Simulation summary

Within r2SCAN on HSE06 geometries, Ni on Si's site in diamond cubic Si (Fd-3m) (charge -1, spin 1/2, about Cs symmetry, nucleus: Si with 1 Ni at 2.24 Å and 3 Si at 2.30 to 2.38 Å, 2.24 Å from the atom with the most spin) (remark: not the lowest state that a search found; the ground state is unsure; the isotropic part lacks core polarization) is found to have a ²⁹Si a_iso of 10.8 MHz and an anisotropic part b of the silicon-29 hyperfine interaction (where A∥ = a + 2b) of 0.85 MHz.